Simulation summary

| Compound | Symmetry | System | Theory | Grain-interior phonon thermal conductivity parallel to a at 100 nm grain size [W m⁻¹ K⁻¹] | Intragrain lattice thermal conductivity along b for a grain size of 100 nm [W m⁻¹ K⁻¹] | c-axis κph within one 100 nm crystallite [W m⁻¹ K⁻¹] |
|---|---|---|---|---|---|---|
| rhombohedral Ba₃LaIrO₆ | R3̄c | T/K = 300 | r²SCAN | 2.6 | 2.6 | 3.9 |